orthorhombic antimony arsenide (space group Imm2); HSE06+D3(BJ) (remark: doubtful: it includes the strain energy of another functional's geometry); mixing energy relative to Sb and As in the Imma structure: -20.26 meV atom⁻¹